DFT results

formula	symmetry	functional	result
Ba2TiO4	P2_1/c, no. 14	DFT-r2SCAN	√⟨u_a²⟩ of Ba at 298 K 0.104 Å; rms displacement of Ba along the b axis at 298 K 0.086 Å; √⟨u_c²⟩ of Ba at 298 K 0.100 Å; √⟨u_a²⟩ of Ti at 298 K 0.080 Å; rms displacement of Ti along the b axis at 298 K 0.075 Å; √⟨u_c²⟩ of Ti at 298 K 0.081 Å
K6InTe4Cl	P6_3mc, no. 186	r²SCAN+rVV10	√⟨u_c²⟩ of K at 298 K 0.183 Å; √⟨u_⊥c²⟩ of K at 298 K 0.171 Å; √⟨u_c²⟩ of In at 298 K 0.151 Å; √⟨u_⊥c²⟩ of In at 298 K 0.119 Å; √⟨u_c²⟩ of Te at 298 K 0.168 Å; √⟨u_⊥c²⟩ of Te at 298 K 0.153 Å
Ca3ZnGe5O14	P321	DFT-r2SCAN	√⟨u_c²⟩ of O at 298 K 0.097 Å; √⟨u_⊥c²⟩ of O at 298 K 0.106 Å
K2Co(H2P2O7)2·2H2O	P-1, no. 2	r²SCAN+U	√⟨u_a²⟩ of H at 298 K 0.179 Å; rms displacement of H along the b axis at 298 K 0.172 Å; √⟨u_c²⟩ of H at 298 K 0.164 Å; √⟨u_a²⟩ of P at 298 K 0.102 Å; rms displacement of P along the b axis at 298 K 0.114 Å; √⟨u_c²⟩ of P at 298 K 0.104 Å
Ho3CuSiS7	P6_3, no. 173	DFT-r2SCAN	√⟨u_c²⟩ of S at 298 K 0.088 Å; √⟨u_⊥c²⟩ of S at 298 K 0.083 Å
MgZn3O4	Pmn2_1, no. 31	DFT-r2SCAN	√⟨u_a²⟩ of Mg at 298 K 0.080 Å; rms displacement of Mg along the b axis at 298 K 0.081 Å; √⟨u_c²⟩ of Mg at 298 K 0.088 Å; √⟨u_a²⟩ of Zn at 298 K 0.084 Å; rms displacement of Zn along the b axis at 298 K 0.084 Å; √⟨u_c²⟩ of Zn at 298 K 0.089 Å
CdBeS2	Pmc2_1, no. 26	DFT-r2SCAN	√⟨u_a²⟩ of Cd at 298 K 0.112 Å; rms displacement of Cd along the b axis at 298 K 0.104 Å; √⟨u_c²⟩ of Cd at 298 K 0.107 Å; √⟨u_a²⟩ of Be at 298 K 0.106 Å; rms displacement of Be along the b axis at 298 K 0.098 Å; √⟨u_c²⟩ of Be at 298 K 0.097 Å
Pt2Te3	R-3m, no. 166	r²SCAN+rVV10	√⟨u_c²⟩ of Pt at 298 K 0.085 Å; √⟨u_⊥c²⟩ of Pt at 298 K 0.069 Å; √⟨u_c²⟩ of Te at 298 K 0.088 Å; √⟨u_⊥c²⟩ of Te at 298 K 0.078 Å
AlCrS3	Cmc21	r²SCAN+rVV10	√⟨u_a²⟩ of Al at 298 K 0.085 Å; rms displacement of Al along the b axis at 298 K 0.107 Å; √⟨u_c²⟩ of Al at 298 K 0.082 Å; √⟨u_a²⟩ of Cr at 298 K 0.075 Å; rms displacement of Cr along the b axis at 298 K 0.085 Å; √⟨u_c²⟩ of Cr at 298 K 0.077 Å
SrMn2AsP	I4mm	DFT-r2SCAN	√⟨u_c²⟩ of P at 298 K 0.094 Å; √⟨u_⊥c²⟩ of P at 298 K 0.095 Å
NiCr2O4	Ima2, no. 46	r²SCAN+U	√⟨u_a²⟩ of Ni at 298 K 0.068 Å; rms displacement of Ni along the b axis at 298 K 0.073 Å; √⟨u_c²⟩ of Ni at 298 K 0.067 Å; √⟨u_a²⟩ of Cr at 298 K 0.060 Å; rms displacement of Cr along the b axis at 298 K 0.060 Å; √⟨u_c²⟩ of Cr at 298 K 0.058 Å
MgGaCrS4	Imma, no. 74	DFT-r2SCAN	√⟨u_a²⟩ of Cr at 298 K 0.080 Å; rms displacement of Cr along the b axis at 298 K 0.077 Å; √⟨u_c²⟩ of Cr at 298 K 0.078 Å; √⟨u_a²⟩ of S at 298 K 0.086 Å; rms displacement of S along the b axis at 298 K 0.085 Å; √⟨u_c²⟩ of S at 298 K 0.085 Å
Cd4SeS3	Pmn2_1, no. 31	r²SCAN+rVV10	√⟨u_a²⟩ of Cd at 298 K 0.138 Å; rms displacement of Cd along the b axis at 298 K 0.139 Å; √⟨u_c²⟩ of Cd at 298 K 0.145 Å; √⟨u_a²⟩ of Se at 298 K 0.126 Å; rms displacement of Se along the b axis at 298 K 0.126 Å; √⟨u_c²⟩ of Se at 298 K 0.130 Å
BaMg3Sn2	C2/m, no. 12	DFT-r2SCAN	√⟨u_a²⟩ of Ba at 298 K 0.124 Å; rms displacement of Ba along the b axis at 298 K 0.110 Å; √⟨u_c²⟩ of Ba at 298 K 0.125 Å; √⟨u_a²⟩ of Mg at 298 K 0.117 Å; rms displacement of Mg along the b axis at 298 K 0.120 Å; √⟨u_c²⟩ of Mg at 298 K 0.120 Å
BaCaSbF7	P2_1/c, no. 14	DFT-r2SCAN	√⟨u_a²⟩ of Sb at 298 K 0.100 Å; rms displacement of Sb along the b axis at 298 K 0.102 Å; √⟨u_c²⟩ of Sb at 298 K 0.114 Å; √⟨u_a²⟩ of F at 298 K 0.147 Å; rms displacement of F along the b axis at 298 K 0.148 Å; √⟨u_c²⟩ of F at 298 K 0.143 Å
ZnCrIrO6	P4_2nm, no. 102	DFT-r2SCAN	√⟨u_c²⟩ of O at 298 K 0.068 Å; √⟨u_⊥c²⟩ of O at 298 K 0.076 Å
BaCaSc2F10	I4/mmm	DFT-r2SCAN	√⟨u_c²⟩ of Ba at 298 K 0.105 Å; √⟨u_⊥c²⟩ of Ba at 298 K 0.100 Å; √⟨u_c²⟩ of Ca at 298 K 0.076 Å; √⟨u_⊥c²⟩ of Ca at 298 K 0.077 Å; √⟨u_c²⟩ of Sc at 298 K 0.074 Å; √⟨u_⊥c²⟩ of Sc at 298 K 0.070 Å
LaY7O12	I2_12_12_1, no. 24	DFT-r2SCAN	√⟨u_a²⟩ of O at 298 K 0.077 Å; rms displacement of O along the b axis at 298 K 0.077 Å; √⟨u_c²⟩ of O at 298 K 0.077 Å
Sc3AsTe3	P6_3/m, no. 176	r²SCAN+rVV10	√⟨u_c²⟩ of Sc at 298 K 0.092 Å; √⟨u_⊥c²⟩ of Sc at 298 K 0.095 Å; √⟨u_c²⟩ of As at 298 K 0.073 Å; √⟨u_⊥c²⟩ of As at 298 K 0.090 Å; √⟨u_c²⟩ of Te at 298 K 0.092 Å; √⟨u_⊥c²⟩ of Te at 298 K 0.098 Å
Sr6CoRu2O12	C2/m, no. 12	r²SCAN+U	√⟨u_a²⟩ of Ru at 298 K 0.053 Å; rms displacement of Ru along the b axis at 298 K 0.053 Å; √⟨u_c²⟩ of Ru at 298 K 0.059 Å; √⟨u_a²⟩ of O at 298 K 0.095 Å; rms displacement of O along the b axis at 298 K 0.097 Å; √⟨u_c²⟩ of O at 298 K 0.090 Å
MgZrO3	R-3, no. 148	DFT-r2SCAN	√⟨u_c²⟩ of Mg at 298 K 0.075 Å; √⟨u_⊥c²⟩ of Mg at 298 K 0.075 Å; √⟨u_c²⟩ of Zr at 298 K 0.064 Å; √⟨u_⊥c²⟩ of Zr at 298 K 0.061 Å; √⟨u_c²⟩ of O at 298 K 0.077 Å; √⟨u_⊥c²⟩ of O at 298 K 0.073 Å
Ba4O3F2	C2/m, no. 12	DFT-r2SCAN	√⟨u_a²⟩ of Ba at 298 K 0.111 Å; rms displacement of Ba along the b axis at 298 K 0.103 Å; √⟨u_c²⟩ of Ba at 298 K 0.103 Å; √⟨u_a²⟩ of O at 298 K 0.117 Å; rms displacement of O along the b axis at 298 K 0.112 Å; √⟨u_c²⟩ of O at 298 K 0.117 Å
ErHCl	R-3m, no. 166	r²SCAN+rVV10	√⟨u_c²⟩ of Er at 298 K 0.097 Å; √⟨u_⊥c²⟩ of Er at 298 K 0.080 Å; √⟨u_c²⟩ of H at 298 K 0.149 Å; √⟨u_⊥c²⟩ of H at 298 K 0.138 Å; √⟨u_c²⟩ of Cl at 298 K 0.100 Å; √⟨u_⊥c²⟩ of Cl at 298 K 0.103 Å
ZnFeP2O7	P-1, no. 2	r²SCAN+U	√⟨u_a²⟩ of P at 298 K 0.074 Å; rms displacement of P along the b axis at 298 K 0.066 Å; √⟨u_c²⟩ of P at 298 K 0.069 Å; √⟨u_a²⟩ of O at 298 K 0.098 Å; rms displacement of O along the b axis at 298 K 0.094 Å; √⟨u_c²⟩ of O at 298 K 0.097 Å
Ag3NbTe2S2	Cmm2, no. 35	r²SCAN+rVV10	√⟨u_a²⟩ of Ag at 298 K 0.161 Å; rms displacement of Ag along the b axis at 298 K 0.169 Å; √⟨u_c²⟩ of Ag at 298 K 0.170 Å; √⟨u_a²⟩ of Nb at 298 K 0.100 Å; rms displacement of Nb along the b axis at 298 K 0.104 Å; √⟨u_c²⟩ of Nb at 298 K 0.109 Å
CaAu2F8	P4/mcc	DFT-r2SCAN	√⟨u_c²⟩ of Ca at 298 K 0.095 Å; √⟨u_⊥c²⟩ of Ca at 298 K 0.111 Å; √⟨u_c²⟩ of Au at 298 K 0.110 Å; √⟨u_⊥c²⟩ of Au at 298 K 0.105 Å; √⟨u_c²⟩ of F at 298 K 0.152 Å; √⟨u_⊥c²⟩ of F at 298 K 0.147 Å
NaTl3Cu4Te2O12	C2/m	DFT-r2SCAN	√⟨u_a²⟩ of O at 298 K 0.115 Å; rms displacement of O along the b axis at 298 K 0.104 Å; √⟨u_c²⟩ of O at 298 K 0.087 Å
Ba3V4O13	C2/c, no. 15	DFT-r2SCAN	√⟨u_a²⟩ of Ba at 298 K 0.100 Å; rms displacement of Ba along the b axis at 298 K 0.116 Å; √⟨u_c²⟩ of Ba at 298 K 0.119 Å; √⟨u_a²⟩ of V at 298 K 0.104 Å; rms displacement of V along the b axis at 298 K 0.102 Å; √⟨u_c²⟩ of V at 298 K 0.113 Å
Ca2CuRuO6	P21/c	DFT-r2SCAN	√⟨u_a²⟩ of Ca at 298 K 0.082 Å; rms displacement of Ca along the b axis at 298 K 0.079 Å; √⟨u_c²⟩ of Ca at 298 K 0.083 Å; √⟨u_a²⟩ of Cu at 298 K 0.064 Å; rms displacement of Cu along the b axis at 298 K 0.064 Å; √⟨u_c²⟩ of Cu at 298 K 0.063 Å
Sr6SeS5	C2/m, no. 12	r²SCAN+rVV10	√⟨u_a²⟩ of Sr at 298 K 0.092 Å; rms displacement of Sr along the b axis at 298 K 0.092 Å; √⟨u_c²⟩ of Sr at 298 K 0.092 Å; √⟨u_a²⟩ of Se at 298 K 0.091 Å; rms displacement of Se along the b axis at 298 K 0.091 Å; √⟨u_c²⟩ of Se at 298 K 0.091 Å
TiP2O6F2	P-3, no. 147	r²SCAN+rVV10	√⟨u_c²⟩ of Ti at 298 K 0.120 Å; √⟨u_⊥c²⟩ of Ti at 298 K 0.070 Å; √⟨u_c²⟩ of P at 298 K 0.102 Å; √⟨u_⊥c²⟩ of P at 298 K 0.077 Å; √⟨u_c²⟩ of O at 298 K 0.139 Å; √⟨u_⊥c²⟩ of O at 298 K 0.095 Å
Rb2BaPt2(CN)8	P4/mmm, no. 123	DFT-r2SCAN	√⟨u_c²⟩ of C at 298 K 0.166 Å; √⟨u_⊥c²⟩ of C at 298 K 0.146 Å; √⟨u_c²⟩ of N at 298 K 0.208 Å; √⟨u_⊥c²⟩ of N at 298 K 0.183 Å